## fluorinated α-Al$_{2}$O$_{3}$(0001) with 15.3 F/nm², top Al atom (originally bonded to 3 O and 3 F) carrying 2 NMe2 (the surface has 2 F fewer), A = 1.37 nm² per surface cell
r2SCAN+rVV10 results
remark: a state may be metastable
Al Bader charge: 2.55 e
total Bader charge of the ligands: -1.59 e
outward atomic displacement of Al: 1.87 angstrom
shortest surface bond of the Al atom: 1.74 angstrom
remaining back-bond count of the Al atom to the surface: 2